Calculated properties

## PtRhTiZn (I-4m2)
r²SCAN results
remark: metallic, and in good metals electrons carry most of the heat
electronic thermal conductivity by Wiedemann Franz at 300 K: 65 W/(m K)
bulk over shear modulus: 2.47
longitudinal sound speed: 5.22 km/s
transverse sound speed: 2.68 km/s
mean sound speed: 3.00 km/s
Debye temperature: 368 K
minimum lattice thermal conductivity: 1.0 W/(m K)

## Hf5Zn (P4/mmm)
r²SCAN results
volume: 21.0 Å³/atom

## MnO6SbZn2 (P21/m)
r2SCAN+U shifted to the HSE06 gap results
refractive index at 589 nm (at 17° from c): 2.08
refractive index at 589 nm (along b): 2.25
refractive index at 589 nm (at 21° from a): 2.27

## Hf3Ni2Ru (P4/mmm)
r²SCAN results
permittivity at 633 nm (ε1): 0.20
permittivity at 633 nm (ε2): 14

## HfNPtTi2 (P4/mmm)
r²SCAN results
reflectance (450 nm): 47 %
reflectance (550 nm): 48 %
reflectance (633 nm): 50 %
reflectance (650 nm): 51 %

## As4Pt4Sr3 (Pmmm)
r²SCAN results
elastic constant (C11): 109 GPa
elastic constant (C12): 44.5 GPa
elastic constant (C13): 61.9 GPa
elastic constant (C22): 170 GPa
elastic constant (C23): 89.0 GPa
elastic constant (C33): 184 GPa

## H4O4P2Ra (Ccce)
HSE results
calculated band gap: 6.22 eV

## Pd4PtTi2 (C2/m)
r²SCAN results
unscreened plasma energy of free electrons: 3.40 eV
least unscreened plasma energy over polarisations: 2.90 eV
lowest plasmon: 9.74 eV
sunlight absorbed by an opaque piece: 41 %
daylight through a 10 nm film: 14 %
width of hyperbolic range: 0.00 eV